[r2SCAN] Ta3Nb2Pt in P4/mmm: ħω_p = 5.59 eV, vF,rms = 5.24 ×10⁵ m/s, λ × ρ0 = 9.05 ×10⁻¹⁶ Ω m², minimum plasma frequency = 4.39 eV, ωp,max = 6.10 eV, ρλ product along the best axis = 7.53 ×10⁻¹⁶ Ω m²
[r2SCAN] C11b TaNi2: ħω_p = 4.29 eV, vF,rms = 4.82 ×10⁵ m/s, λ × ρ0 = 13.4 ×10⁻¹⁶ Ω m², minimum plasma frequency = 3.89 eV, ωp,max = 4.47 eV, ρλ product along the best axis = 12.3 ×10⁻¹⁶ Ω m²
[r2SCAN] ScMo in Imma: ħω_p = 4.04 eV, vF,rms = 3.44 ×10⁵ m/s, λ × ρ0 = 11.4 ×10⁻¹⁶ Ω m², minimum plasma frequency = 2.72 eV, ωp,max = 4.81 eV, ρλ product along the best axis = 8.31 ×10⁻¹⁶ Ω m²
[r2SCAN] Y2CuZn7 in P-4m2: ħω_p = 5.98 eV, vF,rms = 6.74 ×10⁵ m/s, λ × ρ0 = 9.75 ×10⁻¹⁶ Ω m², minimum plasma frequency = 5.40 eV, ωp,max = 6.25 eV, ρλ product along the best axis = 8.60 ×10⁻¹⁶ Ω m²
[r2SCAN] Ba2PdGa3 in Fmmm: ħω_p = 3.55 eV, vF,rms = 4.77 ×10⁵ m/s, λ × ρ0 = 21.4 ×10⁻¹⁶ Ω m², minimum plasma frequency = 1.69 eV, ωp,max = 4.26 eV, ρλ product along the best axis = 16.2 ×10⁻¹⁶ Ω m²
[r2SCAN] Mn2GaC in R-3m: ħω_p = 2.49 eV, vF,rms = 3.19 ×10⁵ m/s, λ × ρ0 = 28.5 ×10⁻¹⁶ Ω m², minimum plasma frequency = 1.78 eV, ωp,max = 2.77 eV, ρλ product along the best axis = 25.5 ×10⁻¹⁶ Ω m²
[r2SCAN] Ba2Zn4GaSi3 in P-4m2: ħω_p = 3.68 eV, vF,rms = 6.56 ×10⁵ m/s, λ × ρ0 = 27.4 ×10⁻¹⁶ Ω m², minimum plasma frequency = 1.51 eV, ωp,max = 4.38 eV, ρλ product along the best axis = 20.3 ×10⁻¹⁶ Ω m²
[r2SCAN] HfTi2Pd4As4 in Pm: ħω_p = 0.84 eV, vF,rms = 1.91 ×10⁵ m/s, λ × ρ0 = 148 ×10⁻¹⁶ Ω m², minimum plasma frequency = 0.59 eV, ωp,max = 1.00 eV, ρλ product along the best axis = 100 ×10⁻¹⁶ Ω m²